Computed values

HfO2 (polar orthorhombic, Pca2_1) co-doped with La on 3.12% and Y on 3.12% of cation sites, with charge-compensating vacancies on 1.56% of the O sublattice, cell and ions relaxed to zero stress, single Hf30LaYO63 SQS cell by PBEsol (remark: not checked against measurements) → B_VRH 206 GPa, GH 104 GPa
polar orthorhombic (Pca21) Hf0.25Zr0.75O2 with Al on 6.25% of the cation sites and compensating vacancies on 1.56% of the O sites, stress-free, one quasi-random Zr23Hf7Al2O63 cell by r2SCAN+rVV10 (remark: not checked against measurements) → B_VRH 200 GPa, GH 88 GPa
tetragonal (P42/nmc) Hf0.5Zr0.5O2 with Sc on 6.25% of the cation sites and Cl on 3.12% of the anion sites, stress-free, one quasi-random Hf15Zr15Sc2O62Cl2 cell by r2SCAN+rVV10 (remark: not checked against measurements; the tetragonal cell is distorted, and is tetragonal only on average) → B_VRH 187 GPa, GH 72 GPa
Pca2₁ Hf0.5Zr0.5O2 with Si on 6.25% and Ce on 6.25% of the cation sites, cell and ions relaxed to zero stress, single Hf14Zr14Si2Ce2O64 SQS cell by LDA (remark: not checked against measurements) → B_VRH 198 GPa, GH 88 GPa
HfO2:Pr (Pca2₁, 18.8% cation-site substitution, 4.69% of O sites vacant for charge balance), cell and ions relaxed to zero stress, single Hf26Pr6O61 SQS cell by LDA (remark: not checked against measurements; the polar phase is strongly distorted) → B_VRH 215 GPa, GH 93 GPa
polar orthorhombic (Pca21) Hf0.5Zr0.5O2 with Sc on 12.5% of the cation sites and Mo on 6.25% of the cation sites, stress-free, one quasi-random Hf13Zr13Sc4Mo2O64 cell by LDA (remark: not checked against measurements) → B_VRH 206 GPa, GH 105 GPa
polar Pca2₁ phase of HfO2 with 12.5 cat.% La and F on 6.25% of anion sites, cell and ions relaxed to zero stress, single Hf28La4O60F4 SQS cell by r2SCAN (remark: not checked against measurements) → B_VRH 197 GPa, GH 95 GPa
orthorhombic Pca21 ZrO2 in which Al atoms clustered next to one another take 12.5% of the metal sites and 3.12% of the O atoms are removed to balance the charge, unstrained Zr28Al4O62 supercell by PBEsol (remark: not checked against measurements; uncertain, as one strain is very soft) → B_VRH 160 GPa, GH 79 GPa
Pca2₁ ZrO2 with Si on 3.12% and Sn on 3.12% of the cation sites, cell and ions relaxed to zero stress, single Zr30SiSnO64 SQS cell by HSE06 (remark: not checked against measurements) → B_VRH 179 GPa, GH 90 GPa
C-doped m-ZrO2 (P21/c), 3.12% of anion sites substituted, with 3.12% compensating O vacancies, unstrained Zr32C2O60 supercell by r2SCAN+rVV10 (remark: not checked against measurements) → B_VRH 207 GPa, GH 90 GPa
Hf0.75Zr0.25O2 (Pca2₁) doped with Si at 3.12% of the cation sublattice, cell and ions relaxed to zero stress, single Hf23Zr8SiO64 SQS cell by r2SCAN+rVV10 (remark: not checked against measurements) → B_VRH 198 GPa, GH 103 GPa
Hf0.25Zr0.75O2 (Pca2₁) doped with Ti at 6.25% of the cation sublattice, cell and ions relaxed to zero stress, single Zr23Hf7Ti2O64 SQS cell by LDA (remark: not checked against measurements) → B_VRH 219 GPa, GH 110 GPa
polar Pca2₁ phase of Hf0.5Zr0.5O2 with 12.5 cat.% Ta and N on 6.25% of anion sites, cell and ions relaxed to zero stress, single Hf14Zr14Ta4O60N4 SQS cell by LDA (remark: not checked against measurements) → B_VRH 239 GPa, GH 117 GPa
Ba-doped m-Hf0.75Zr0.25O2 (P21/c), 6.25 cat% Ba, with 3.12% compensating O vacancies, cell and ions relaxed to zero stress, single Hf23Zr7Ba2O62 SQS cell by r2SCAN+rVV10 (remark: not checked against measurements) → B_VRH 161 GPa, GH 93 GPa
polar orthorhombic (Pca21) HfO2 with Al on 3.12% of the cation sites, Sc on 3.12% of the cation sites and compensating vacancies on 1.56% of the O sites, stress-free, one quasi-random Hf30AlScO63 cell by HSE06 (remark: not checked against measurements) → B_VRH 203 GPa, GH 107 GPa
Pca2₁ HfO2 with Sc on 3.12% and V on 3.12% of the cation sites, cell and ions relaxed to zero stress, single Hf30ScVO64 SQS cell by HSE06 (remark: not checked against measurements) → B_VRH 193 GPa, GH 105 GPa
Pca2₁ ZrO2 with Ge on 6.25% and Ce on 6.25% of the cation sites, cell and ions relaxed to zero stress, single Zr28Ge2Ce2O64 SQS cell by LDA (remark: not checked against measurements; uncertain, as one strain is very soft) → B_VRH 207 GPa, GH 84 GPa
polar orthorhombic (Pca21) ZrO2 with Mg on 6.25% of the cation sites and Ta on 12.5% of the cation sites, stress-free, one quasi-random Zr26Ta4Mg2O64 cell by LDA (remark: not checked against measurements) → B_VRH 212 GPa, GH 104 GPa
ZrO2:Na (Pca2₁, 6.25% cation-site substitution, 4.69% of O sites vacant for charge balance), cell and ions relaxed to zero stress, single Zr30Na2O61 SQS cell by PBEsol (remark: not checked against measurements) → B_VRH 186 GPa, GH 83 GPa
Hf0.25Zr0.75O2 in the tetragonal P42/nmc structure with Mg replacing 6.25% of the cations, charge-balanced by vacancies on 3.12% of the O sites, cell and ions relaxed to zero stress, single Zr23Hf7Mg2O62 SQS cell by r2SCAN+rVV10 (remark: not checked against measurements) → B_VRH 188 GPa, GH 68 GPa
Hf0.5Zr0.5O2:Tm (Pca2₁, 12.5% cation-site substitution, 3.12% of O sites vacant for charge balance), cell and ions relaxed to zero stress, single Hf14Zr14Tm4O62 SQS cell by HSE06 (remark: not checked against measurements) → B_VRH 202 GPa, GH 91 GPa
Pca2₁ Hf0.5Zr0.5O2 with Ba on 3.12% and W on 3.12% of the cation sites, cell and ions relaxed to zero stress, single Hf15Zr15BaWO64 SQS cell by LDA (remark: not checked against measurements) → B_VRH 210 GPa, GH 105 GPa
monoclinic HfO2:Se (P21/c, Se on 1.56% of anion sites), unstrained Hf32O63Se supercell by r2SCAN+rVV10 (remark: not checked against measurements) → B_VRH 188 GPa, GH 104 GPa